Calculated properties

Q: What does r²SCAN+rVV10 give for LiBaGe2 [Pnma]?
A: The formation energy per atom is -0.6 eV atom⁻¹.

Q: What does r²SCAN+rVV10 give for tetragonal Mg4BaSi3 [P4/mmm]?
A: The formation energy per atom is -0.3 eV atom⁻¹.